## Ga3AuRu2 [P4/mmm, No. 123]
r2SCAN meta-GGA results
permittivity at 633 nm (ε1): 2.0
permittivity at 633 nm (ε2): 17

## Cr2CAs [R-3m, No. 166]
r2SCAN meta-GGA results
field gradient Vzz (Cr): 0.15 ×10²¹ V/m²
field gradient's asymmetry (Cr): 0.00
quadrupole coupling size (Cr): 0.546 MHz
highest NQR line (Cr): 0.273 MHz
field gradient Vzz (C): 0.11 ×10²¹ V/m²
field gradient's asymmetry (C): 0.00

## NiCs3F7 [P4/mbm, No. 127]
r2SCAN+U results
shear modulus: 11.2 GPa
Young's modulus: 29.4 GPa
Poisson ratio: 0.32
density: 4.61 g/cm³
hydrostatic bulk modulus: 26.6 GPa
universal anisotropy index: 1.7

## Zn2(HPO3)2·5H2O [P-1]
r2SCAN shifted to the HSE06 gap results
onset of direct absorption at 1 per μm: 7.61 eV
calculated onset above band gap: 0.54 eV
onset of direct absorption at 10 per μm: 8.02 eV
direct absorption at 589 nm: 0.00 per μm
efficiency of an ideal solar cell 0.5 μm thick by direct absorption: 0.0 %

## Sr2Zn4AlGe3 [P-4m2]
r2SCAN meta-GGA results
electrons per atom (filled shells, Ge 4p): 3.9
band centre from the Fermi level (filled shells, Ge 4p): -2.89 eV

## Au2Mg3Sr2 [C2/m, No. 12]
r2SCAN meta-GGA results
states at the Fermi level per eV per atom of its element (Sr 4d): 0.66
states at the Fermi level per eV per atom of its element (Au 5d): 0.038

## GaTlK2O4 [I-4, No. 82]
r2SCAN meta-GGA results
distance to the next valence band: 0.35 eV

## CuYCaSe2S [Cmcm, No. 63]
r2SCAN meta-GGA results
elastic constant (C44): 8.0 GPa
elastic constant (C55): 33.9 GPa
elastic constant (C66): 39.6 GPa

## Zn4Au2Mg [R-3m, No. 166]
r2SCAN meta-GGA results
states at the Fermi level per eV per atom of its element (Au 5d): 0.049
states at the Fermi level per eV per atom of its element (Zn 3d): 0.005

## ordered Hf0.5Zr0.5Nb2 [F-43m, No. 216]
r2SCAN meta-GGA results
states at the Fermi level per eV per atom of its element (Hf 5d): 1.96
states at the Fermi level per eV per atom of its element (Zr 4d): 1.90
states at the Fermi level per eV per atom of its element (Nb 4d): 1.39

## Cs2CeFe2O6 [R-3m]
r2SCAN+U results
electrons per atom (filled shells, Cs 5p): 5.9
band centre from the valence band top (filled shells, Cs 5p): -7.21 eV
electrons per atom (filled shells, Ce 5d): 1.5
band centre from the valence band top (filled shells, Ce 5d): -2.85 eV
electrons per atom (filled shells, Ce 4f): 0.9
band centre from the valence band top (filled shells, Ce 4f): -1.47 eV

## PtRh3Sc4 [R-3m, No. 166]
r2SCAN meta-GGA results
remark: elastically unstable
elastic constant (C11): 204 GPa
elastic constant (C12): 136 GPa
elastic constant (C13): 112 GPa
elastic constant (C33): 229 GPa
elastic constant (C44): 17.7 GPa
elastic constant (C14): -29.5 GPa